Calculated properties

AlN (aluminium nitride), H(i)-Zn(Al), charge -1, spin 1/2, about Cs symmetry, nucleus: Al with 4 N at 1.84 to 1.91 Å, 3.9 Å from the atom with the most spin, mean of 2 alike by r2SCAN on HSE06 geometries (remark: this charge is never the stable one) → ²⁷Al CQ -3.81 MHz, integrated spin magnetization in the atom's Voronoi volume 0.015 electrons